Simulation summary

[r²SCAN+U] ScWO4 (space group Cmmm): vibrational Helmholtz free energy at 50 K = 70 meV/atom, vibrational Helmholtz free energy at 100 K = 69 meV/atom, vibrational Helmholtz free energy at 200 K = 61 meV/atom, vibrational Helmholtz free energy at 298 K = 46 meV/atom, vibrational Helmholtz free energy at 600 K = -35 meV/atom, vibrational Helmholtz free energy at 1000 K = -198 meV/atom